a-InGaZnO4, O atom (bonded to 2 In and 1 Ga; 3.28 Å from the defect) at an O vacancy holding two H (charge 0; as two H on metals; the missing O was bonded to 2 In, 1 Ga and 1 Zn; nearest metals In at 2.1 Å, Zn at 2.2 Å, Ga at 2.3 Å, In at 2.6 Å and Zn at 3.0 Å) by LAK on r²SCAN geometries (remark: such values missed their lab check; a learned potential made the glass) → C_Q(¹⁷O) 4.70 MHz